Calculated properties

solid Os(cod)(acac)2 (molecular crystal, space group P21/c, 4 formula units per primitive cell, hypothetical packing copied from the Ru analogue) was studied in r2SCAN+rVV10//rev-vdW-DF2 (remark: the same calculation in rev-vdW-DF2 missed its lab check on differences between like compounds), where its static sublimation energy without vibrational contributions equals 136.9 kJ/mol and its heat of sublimation at 298 K (approximated as static energy − 2RT) equals 132.0 kJ/mol.